formula & case & theory & remark & infrared intensity (per cell, field normal to the surface) [km/mol] \\
\hline
α-cristobalite SiO$_{2}$(101) surface with 4.9 single silanol groups per nm² & band of the antisymmetric Hf-Cl stretch of Cl bonded to Hf (mixed with the skeletal bend at Hf bonded to two Cl and three O; 2 modes per cell) at the reacting site after the step O-HfCl3* + iPrOH → O-HfCl2(OiPr)* + HCl (earlier: HfCl4 binds at O-H and loses Cl as HCl), simulation cell of 1.6 nm² & PBEsol & not checked against measurements; another conformer than in r2SCAN+rVV10; the product may have lower forms; less sure, as it couples to atoms that were held & 8.7 \\